Simulation summary

With DFT-PBEsol, we obtain for a neutral titanium vacancy (V_Ti) in orthorhombic CaTiO3 (calcium titanium oxide) in #74 (40-atom cell, from the pure elements) a formation energy of 15.7 eV.